PbZn2SiAs4 (I-4) was studied in r2SCAN meta-GGA, where its shear modulus equals 37 GPa and its Young's modulus equals 92 GPa.

Within r2SCAN+rVV10, Bi2GeSe4 (R3m) is found to have a shear modulus of 22 GPa and a Young's modulus of 54 GPa.

Within r2SCAN+rVV10, Sn4LiS8 (R-3m) is found to have a shear modulus of 24 GPa and a Young's modulus of 59 GPa.

Within r2SCAN meta-GGA, IrNiScSi3 (I4/mmm) is found to have a shear modulus of 53 GPa and a Young's modulus of 143 GPa.